DFT results

Task: estimate the PET-OMat-S (machine-learned potential) result for ZnPd5 (C2/m, no. 12) (remark: without LO-TO splitting).
Answer: top optical phonon 212 cm⁻¹

Task: estimate the r2SCAN+D4 result for ZnCdMg4S6 (P2/m, no. 10) (remark: without LO-TO splitting).
Answer: top optical phonon 385 cm⁻¹

Task: estimate the GGA-PBEsol result for Zn2RbBr5 (C2, no. 5) (remark: without LO-TO splitting).
Answer: top optical phonon 253 cm⁻¹

Q: What does GGA-PBEsol give for RhBaO6Br (P312, no. 149) (remark: without LO-TO splitting)?
A: The top optical phonon is 666 cm⁻¹.

Q: What does r²SCAN give for Sb3GaN4 (P3m1, no. 156) (in the In3GaN4 lattice) (remark: without LO-TO splitting)?
A: The top optical phonon is 678 cm⁻¹.

Q: What does r²SCAN give for BiAg3Rb2KSb (R3m, no. 160) (remark: without LO-TO splitting)?
A: The top optical phonon is 186 cm⁻¹.

Q: What does GGA-PBEsol give for InZn2Ba2 (C2/c, no. 15) (remark: without LO-TO splitting)?
A: The top optical phonon is 130 cm⁻¹.

Q: What does GGA-PBEsol give for Fe2CrCSn (P4/mmm, no. 123) (remark: without LO-TO splitting)?
A: The top optical phonon is 651 cm⁻¹.

Q: What does DFT-LDA give for nickeline (NiAs) (P63/mmc) (-1.5% biaxial strain in the (10-10) plane) (remark: without LO-TO splitting)?
A: The top optical phonon is 339 cm⁻¹.

Q: What does PET-OMat-S (machine-learned potential) give for GeC (P3m1, no. 156) (at 20 GPa) (remark: without LO-TO splitting)?
A: The top optical phonon is 844 cm⁻¹.

Task: estimate the rVV10 result for COTe (R3m, no. 160) (+1% axial strain in the [11-20] direction) (remark: doubtful: the differences between the cells may be largely numerical noise or rounding; without LO-TO splitting).
Answer: top optical phonon 1875 cm⁻¹

Q: What does PET-OMat-S (machine-learned potential) give for Sc4Ge2N (I4/mmm, no. 139) (remark: without LO-TO splitting)?
A: The top optical phonon is 567 cm⁻¹.

Q: What does GGA-PBEsol give for MnScF5 (C2/c, no. 15) (remark: without LO-TO splitting)?
A: The top optical phonon is 582 cm⁻¹.

Task: estimate the GGA-PBEsol result for Bi2CoLa4 (Cmmm, no. 65) (remark: without LO-TO splitting).
Answer: top optical phonon 146 cm⁻¹

Task: estimate the GGA-PBEsol result for Ti3AlTe6 (R-3) (remark: without LO-TO splitting).
Answer: top optical phonon 272 cm⁻¹

Q: What does PET-MAD-S 1.6 (machine-learned potential) give for InTlLaAsSe4 (P2/m, no. 10) (remark: without LO-TO splitting)?
A: The top optical phonon is 169 cm⁻¹.

Q: What does r²SCAN give for ThCr2Si2-type Cu2BaS2 (remark: doubtful: the differences between the cells may be largely numerical noise or rounding; without LO-TO splitting)?
A: The top optical phonon is 298 cm⁻¹.

Q: What does PET-MAD-S 1.6+D3(BJ) (machine-learned potential) give for SnFr2H6 (P-3m1, no. 164) (remark: without LO-TO splitting)?
A: The top optical phonon is 1586 cm⁻¹.

Q: What does GGA-PBEsol give for AgScSe2 (P3m1, no. 156) (remark: without LO-TO splitting)?
A: The top optical phonon is 258 cm⁻¹.

Q: What does rVV10 give for C4Br4S3 (P-1) (remark: without LO-TO splitting)?
A: The top optical phonon is 1360 cm⁻¹.

Q: What does HSE give for Al3Ga2PdLi3 (P-62m, no. 189) (remark: without LO-TO splitting)?
A: The top optical phonon is 377 cm⁻¹.

Q: What does GGA-PBEsol give for Ga4P3As (R3m, no. 160) (remark: without LO-TO splitting)?
A: The top optical phonon is 374 cm⁻¹.

Q: What does PET-MAD-S 1.6 (machine-learned potential) give for SnAlAu2Ba (P4/nmm, no. 129) (remark: without LO-TO splitting)?
A: The top optical phonon is 268 cm⁻¹.

Task: estimate the PET-OMat-S (machine-learned potential) result for Fe3Nb2 (I4/mmm, no. 139) (remark: without LO-TO splitting).
Answer: top optical phonon 233 cm⁻¹

Task: estimate the BEEF-vdW result for ZnAs2Te (R3m) (remark: without LO-TO splitting).
Answer: top optical phonon 238 cm⁻¹

Q: What does PET-OMat-S (machine-learned potential) give for B2 ScAg (+1% equibiaxial strain in (001)) (remark: without LO-TO splitting)?
A: The top optical phonon is 158 cm⁻¹.

Q: What does PET-OMAD-S (machine-learned potential) give for ZnMg3STeSe2 (Amm2, no. 38) (remark: without LO-TO splitting)?
A: The top optical phonon is 315 cm⁻¹.

Q: What does PBE0+SOC give for PbAuF5 (P-1) (remark: without LO-TO splitting)?
A: The top optical phonon is 588 cm⁻¹.

Q: What does PET-OMAD-S (machine-learned potential) give for HgBeGeSe4 (I-4, no. 82) (remark: without LO-TO splitting)?
A: The top optical phonon is 489 cm⁻¹.

Q: What does PET-MAD-S 1.6 (machine-learned potential) give for GaNbF3 (Pm-3m, no. 221) (remark: without LO-TO splitting)?
A: The top optical phonon is 493 cm⁻¹.

Q: What does PET-OMat-S (machine-learned potential) give for Ag6Si (P4/mmm, no. 123) (remark: without LO-TO splitting)?
A: The top optical phonon is 256 cm⁻¹.

Task: estimate the r²SCAN result for gamma-AlTi (P4/mmm, no. 123) (+2.25% uniaxial deformation along [110], cell otherwise fixed) (remark: without LO-TO splitting).
Answer: top optical phonon 307 cm⁻¹